First-principles data

With r²SCAN with semicore states, we obtain for an In atom (bonded to 6 O at 2.08 to 2.55 Å) in low-density a-InGaZnO4 model with ρ = 5.53 g·cm⁻³ (defect-free, quenched sample 8) (remark: such values missed their lab check, which had only other elements; a learned potential made the glass) a ¹¹⁵In NQCC (C_Q) of -199 MHz.